DFT results

amorphous HfO$_2$ film surface with an areal OH density of 6.7/nm², reaction O-[C3H9Si]* + GaMe3 → O-GaMe2* + [C3H9Si]Me (GaMe3 = trimethylgallium) at a full inhibitor layer of (dimethylamino)trimethylsilane (bound by SiMe3(NMe2) + H* → SiC3H9* + C2H7N; 2.5 per nm²), lateral cell area 1.19 nm², under 10 Pa of gas
functional: transition-state theory on r2SCAN+rVV10
remark: not checked against measurements; one patch of a glass that a learned potential made; with estimated vibrations
log10 of the net rate per site in s⁻¹ at 150 °C, ignoring competing reactions: -23.9
log10 of the net rate per site in s⁻¹ at 250 °C, ignoring competing reactions: -19.9
log10 of the net rate per site in s⁻¹ at 350 °C, ignoring competing reactions: -17.3

bare W(110), reaction C5H15N2Si* → CH3* + C4H12N2Si* at a full inhibitor layer of tris(dimethylamino)(methyl)silane (bound by SiMe(NMe2)3 → SiC5H15N2* + C2H6N*; 1.3 per nm²), 1.48 nm² cell
functional: RPBE//r2SCAN+rVV10
remark: r2SCAN+rVV10 missed its lab check on layers' densities and losses; the products may lie far above their lowest places
ΔE$_{rxn}$ to the adsorbed products: 0.82 eV